First-principles data

Ga₄InP₃Sb₂ (Imm2, no. 44) (under uniaxial strain of -0.8% in the [001] direction) was studied in N12, where its energy difference ΔE with respect to the unstrained lattice equals 0.400 meV per atom and its applied uniaxial stress (σ > 0 for tension) equals -0.591 GPa.
CdHg₂SeTe₂ (P3m1, no. 156) was studied in PBEsol, where its heat of formation equals -0.27 eV per atom.
Ge₂H₄O₂SSe (Pc, no. 7) (P = 1 GPa) was studied in HSE06+D3, where its computed lowest direct bandgap equals 3.772 eV and its direction-averaged hole mass mh (harmonic mean) equals 1.000 m_e.
Within PBEsol+SOC, SmAg2Ge2 (I4/mmm) is found to have a net magnetization of 1.13 μ_B/atom.
MgCd2Se3 (P3m1) (on the lattice of MgCd2S3) was studied in HSE06@PBE, where its computed lowest direct bandgap equals 2.245 eV.
AlInBP₃ (Imm2, no. 44) was studied in PBEsol, where its heat of formation equals -0.13 eV per atom.
Within PET-MAD-S 1.6 (machine-learned potential), RhTi4Al5 (P4/mmm) is found to have a VRH shear modulus G of 75.93 GPa, an E_VRH of 188.9 GPa, a c11 of 237.4 GPa, a c12 of 49.96 GPa, a c13 of 91.30 GPa and a c33 of 169.8 GPa.
AlIn₃P₂As₂ (P1, no. 1) (lattice fixed to that of In₃AlP₂Sb₂) was studied in HSE06, where its computed band-gap energy equals 0.70 eV.